With r2SCAN, we obtain for Fe5Co2Sn [R-3m] a magnetic moment per atom of 2.05 μB/atom. Calculations on MgSi₄C₄ [#166] with HSE06 yield a magnetic moment per atom of 0.00 μB/atom. Calculations on WMo3N6 [P63/mcm] with r2SCAN yield a magnetic moment per atom of 0.00 μB/atom. With HSE06, we obtain for WAl₂C₂ [#194] a magnetic moment per atom of 0.00 μB/atom. Calculations on NaBi3 [Pmmm] with r2SCAN+rVV10 yield a magnetic moment per atom of 0.00 μB/atom. Calculations on NaGa(CN₂)₂ [#62] with r2SCAN+rVV10 yield a magnetic moment per atom of 0.00 μB/atom. With r2SCAN+rVV10, we obtain for LiMg₆ScO₈ [#225] a magnetic moment per atom of 0.00 μB/atom. Calculations on LaScSe₃ [#62] with r2SCAN yield a magnetic moment per atom of 0.00 μB/atom.